Simulation summary

compound; space group; system; theory; result
NbCoNiAl; #216; at a pressure of 4.5 GPa; DFT-PBEsol; lowest q = 0 optical phonon frequency ν_opt (minus sign if imaginary) 112.2 cm⁻¹
Nb2CuSn; #123; -; HSE12s; lowest q = 0 optical phonon frequency ν_opt (minus sign if imaginary) 135.4 cm⁻¹
PdSi2; #225; -; DFT-PBEsol; lowest q = 0 optical phonon frequency ν_opt (minus sign if imaginary) 250.2 cm⁻¹
Bi3SbSe2Te4; R3m; +0.75% uniaxial strain along [1-100]; PET-OMat-S+D3(BJ) (machine-learned potential); lowest q = 0 optical phonon frequency ν_opt (minus sign if imaginary) 20.53 cm⁻¹
Pt2NiIn; P4/mmm; -; DFT-r2SCAN; lowest q = 0 optical phonon frequency ν_opt (minus sign if imaginary) 94.10 cm⁻¹
Al2In2N2PAs; Pmm2; +1% biaxial strain in the (100) plane; DFT-PBEsol; lowest q = 0 optical phonon frequency ν_opt (minus sign if imaginary) 83.57 cm⁻¹
Ga3P2Sb; Cm; -; DFT-PBEsol; lowest q = 0 optical phonon frequency ν_opt (minus sign if imaginary) 44.86 cm⁻¹
Ca2Pt3Sb; #166; -; DFT-PBEsol; "lowest q = 0 optical phonon frequency ν_opt (minus sign if imaginary) 69.01 cm⁻¹; phonon-limited in-plane resistivity ρab at room temperature 20.63 micro-ohm cm; c-axis electron-phonon resistivity at room temperature 7.285 micro-ohm cm; electron-phonon coupling parameter 0.272; electron mean free path λ (300 K) 11.71 nm"
RbAuS2; #47; in the KAuS2 lattice; DFT-PBEsol; lowest q = 0 optical phonon frequency ν_opt (minus sign if imaginary) 75.92 cm⁻¹
Ta5Cu; C2/m; -; DFT-r2SCAN; lowest q = 0 optical phonon frequency ν_opt (minus sign if imaginary) 100.2 cm⁻¹
WV3C4; #38; -; DFT-HSE06; lowest q = 0 optical phonon frequency ν_opt (minus sign if imaginary) 108.8 cm⁻¹
LaGaIn2O6; #148; -; DFT-PBEsol; "lowest q = 0 optical phonon frequency ν_opt (minus sign if imaginary) 101.7 cm⁻¹; ⟨ε∞⟩ 4.244; orientationally averaged refractive index in the long-wavelength limit 2.060; extraordinary minus ordinary refractive index -0.056"